Simulation summary

Within DFT-r2SCAN, Ag2 Rb2 Se4 Ti1 (C222) is found to have a volume of 29.3 Å³ per atom.
C1 Ge13 (I-4m2) (-1% (001) biaxial strain) was studied in DFT-PBEsol, where its calculated band gap equals 0.00 eV.